[PBEsol] In5As2Sb3 (R-3m) (remark: without LO-TO splitting): top zone-centre optical mode = 126 1/cm
[PET-OMat-S (machine-learned potential)] Y4RuPt3 (No. 123) (remark: without LO-TO splitting): top zone-centre optical mode = 202 1/cm
[SevenNet-l3i5 (machine-learned potential)] Rb2TeO2F4 (No. 87) (remark: without LO-TO splitting): top zone-centre optical mode = 789 1/cm
[MACE-MPA-0 (machine-learned potential)] NaAg2AsO4 (No. 121) (remark: without LO-TO splitting): top zone-centre optical mode = 726 1/cm
[PET-OMat-S (machine-learned potential)] Cu2CdSiSe3Te (No. 8) (remark: without LO-TO splitting): top zone-centre optical mode = 376 1/cm
[PBEsol] Mn2Co3Al (Cmmm) (remark: without LO-TO splitting): top zone-centre optical mode = 383 1/cm
[rVV10] Zr2VSe6 (No. 148) (remark: without LO-TO splitting): top zone-centre optical mode = 245 1/cm
[MACE-MPA-0 (machine-learned potential)] Pt3Ag2 (I4/mmm) (remark: without LO-TO splitting): top zone-centre optical mode = 156 1/cm
[r²SCAN] MnFeCoPd (No. 99) (remark: doubtful: it relaxed to a cell whose proportions differ from the given one's by over 8%; without LO-TO splitting): top zone-centre optical mode = 264 1/cm
[PBEsol] Ga2AlAsTe3 (No. 8) (remark: without LO-TO splitting): top zone-centre optical mode = 360 1/cm
[SevenNet-0 (machine-learned potential)] Sr5SnSe6 (No. 12) (remark: without LO-TO splitting): top zone-centre optical mode = 143 1/cm
[EAM (force field)] Ti3Mo2Al (No. 123) (remark: doubtful: it relaxed to a cell whose proportions differ from the given one's by over 8%; without LO-TO splitting): top zone-centre optical mode = 269 1/cm
[PET-OMAD-S+D3(BJ) (machine-learned potential)] Rb2NaIrCl6 (No. 164) (remark: without LO-TO splitting): top zone-centre optical mode = 327 1/cm
[PBEsol] Zr2InN (No. 63) (remark: without LO-TO splitting): top zone-centre optical mode = 528 1/cm
[PBEsol] CdTiTeO6 (P312) (remark: without LO-TO splitting): top zone-centre optical mode = 661 1/cm
[PBEsol] NiCuAl2 (No. 160) (remark: without LO-TO splitting): top zone-centre optical mode = 359 1/cm
[PBEsol] ScZrRuAg (P4mm) (remark: without LO-TO splitting): top zone-centre optical mode = 252 1/cm
[rVV10] ordered InTe0.125S0.25Se0.625 (No. 6) (remark: without LO-TO splitting): top zone-centre optical mode = 266 1/cm
[PBEsol] BaCa2Mg2In2 (No. 166) (remark: without LO-TO splitting): top zone-centre optical mode = 228 1/cm
[r²SCAN] CoPdNi2 (No. 160) (remark: without LO-TO splitting): top zone-centre optical mode = 297 1/cm
[PET-OMat-S (machine-learned potential)] TaMo7 (R-3m) (remark: without LO-TO splitting): top zone-centre optical mode = 222 1/cm
[PET-OMat-S (machine-learned potential)] In2V2O7 (C2/m) (remark: without LO-TO splitting): top zone-centre optical mode = 751 1/cm
[PBEsol] ScAsTe (No. 62) (remark: without LO-TO splitting): top zone-centre optical mode = 249 1/cm
[PBEsol] TiMo2Al (No. 216) (remark: without LO-TO splitting): top zone-centre optical mode = 340 1/cm